As substituting for Se in RbLuSe2 in R-3m (1 in 14) was studied in DFT-PBE, where its unit-cell parameter a equals 4.181 Å, its c-axis lattice parameter equals 23.86 Å, its average nearest-neighbor distance at the 3-coordinate dopant site equals 2.847 Å and its per-atom volume change ΔV/V0 equals 0.471 %.

The (11-20) surface of In3Ga2P3As2 in R3m (6.1 Å film) was studied in DFT-PBEsol, where its mean nearest-neighbour (NN) spacing equals 2.469 Å, its film thickness (nucleus to nucleus) equals 4.856 Å and its minimum nearest-neighbour distance equals 2.345 Å.

Within PBE+D3(BJ), a neutral Se-on-S antisite (site 4 of 4) in Mo4S4Se3Te in P3m1 (36-atom cell) is found to have an average outward displacement of the defect's nearest neighbors of 0.042 Å and a largest atomic shift in the host crystal of 0.045 Å.

Within DFT-PBEsol, a (100)-oriented surface of strontium nickel germanide (SrNi2Ge2) in I4/mmm (t_film = 4.2 Å) (remark: doubtful: it includes the strain energy of another functional's geometry) is found to have an E_surf of 1.12 J m⁻².

Within PET-OMat-S (machine-learned potential), Co4AlFe3 in Im-3m is found to have a cell volume per atom of 11.6 Å³/atom.

A neutral Te monovacancy (V_Te) (next to 4 Ca and 2 Pb) in calcium lead telluride (CaPbTe2) in P4/mmm (supercell size: 32 atoms) was studied in DFT-HSE06, where its net magnetic moment of the simulation cell (spin only) equals 0.000 Bohr magnetons and its largest single-site spin moment (m_max) equals 0.000 Bohr magnetons.

A 2D slab of BiSbI6 was studied in WC, where its conduction band minimum below the vacuum level equals 4.09 eV.

Within DFT-r2SCAN, a (010)-oriented surface of NiAuSn8 intermetallic in C222 (t_film = 11.4 Å) (remark: doubtful) is found to have a density of states within about 0.2 eV of the Fermi energy of 0.427 states/eV per atom.

A Ge-on-Ga substitution (Ge_Ga) in indium gallium aluminum antimonide (In2GaAlSb4) in Pmm2 (on 1 of 4 sublattice sites) was studied in DFT-PBEsol, where its unit-cell parameter a equals 4.487 Å, its length of lattice vector b equals 8.973 Å, its c-axis lattice parameter equals 6.359 Å, its average nearest-neighbor distance at the 4-coordinate dopant site equals 2.708 Å and its per-atom volume change ΔV/V0 equals 1.193 %.

A B-on-C substitution (B_C) (next to 4 Ta and 2 Zr) in zirconium tantalum carbide (ZrTa3C4) in Pm-3m (on 1 of 16 sublattice sites) was studied in r2SCAN+D3(BJ)-ATM (remark: doubtful), where its density of states within about 0.4 eV of the Fermi energy equals 0.289 states/eV per atom.

A (110)-oriented surface of ZrCd2 intermetallic in I4/mmm (t_film = 11.0 Å) was studied in DFT-PBEsol, where its calculated bandgap energy equals 0.00 eV.

Within DFT-HSE06, As substituting for Te in Pb2STe in R-3m (14.3% As) (remark: doubtful) is found to have a net magnetic moment of the simulation cell (spin only) of 1 Bohr magnetons.